Simulation summary

When NH3 adsorbed on bare Ge(111), with adatoms and rest atoms (2×2) (coverage 0.60 per nm², intact) is calculated with r2SCAN+rVV10 (remark: a bond of the surface opens), the shortest bond from adsorbate N to surface Ge is 2.10 Å and the largest change in N-H bond length on adsorption is 0.006 Å.